EuAgBi (space group No. 194) (ε_biax = +2% in the (0001) plane) was studied in DFT (PBEsol), where its magnetic moment per atom equals 2.32 μB per atom.